Computed values

Within PET-MAD-S 1.6 (machine-learned potential), AgCuSc2O4 [C2/m] (at 1.5 GPa) is found to have a mean atomic volume of 13.1 Å3/atom.

PtLaGe2 [Cmcm] (+1.2% uniaxial strain along [010]) was studied in SevenNet-l3i5 (machine-learned potential), where its mean atomic volume equals 21.6 Å3/atom.